Computed values

Formula & Space group & System & Method & Result \\
\hline
tetragonal GdSH & #129 & - & HSE06+SOC & maximum local spin moment 6.819 Bohr magnetons; maximum absolute local orbital moment 0.009 Bohr magnetons \\
orthorhombic SrCaBi6 & #65 & Cmmm order & DFT-PBEsol & ρ 9.445 g/cm3; ⟨d_NN⟩ 3.448 Å; lattice parameter along the a axis 6.968 Å; lattice parameter b 20.80 Å; c 10.05 Å \\